Crystal	System	Method	Remark	Result
α-cristobalite SiO<sub>2</sub>(101) surface with 4.9 single silanol groups per nm²	band of the C-C stretch of CH3 bonded to C (mixed with the rock of CH3 bonded to C; the lower in wavenumber of 2 such; 3 modes per cell) at the reacting site after the step O-H* + Hf(OEt)4 → O-Hf(OEt)3* + EtOH, 1.6 nm² surface cell	r2SCAN+rVV10	the product may have lower forms	mean length of the stretching bonds 1.515 Å; Cartesian force constant between the bond's two atoms (along the bond) 19.0 eV/Å²; share of the named motion in the band 40 %
hydroxylated m-HfO<sub>2</sub>(-111) (2.3 terminal OH and 2.3 μ-OH per nm²)	band of the Si-O stretch of O bonded to Hf and Si (one mode per cell) at the reacting site after the step O-H* + SiMe3Cl → O-SiMe3* + HCl, 1.3 nm² surface cell	rev-vdW-DF2	the product may have lower forms	mean length of the stretching bonds 1.654 Å
OH/H-terminated Si(100)-(2×1) (one of each per dimer, all OH on the same side of the dimer row)	band of the Si-O stretch of O bonded to Hf and Si (mixed with the Hf-O stretch of O bonded to Hf and Si; one mode per cell) at the reacting site before the step O-H* + O-HfCl3* → (O)2HfCl2* + HCl (earlier: HfCl4 binds at O-H and loses Cl as HCl), 1.2 nm² surface cell	r2SCAN+rVV10	-	mean length of the stretching bonds 1.652 Å; Cartesian force constant between the bond's two atoms (along the bond) 22.2 eV/Å²; share of the named motion in the band 56 %